DFT results

TiNbRu₂ (space group Fm3̄m); PET-OMAD-S (machine-learned potential); bulk modulus 225 GPa
ordered Ta₀.₂₅Nb₀.₇₅P (space group C2); DFT-PBEsol; bulk modulus 207 GPa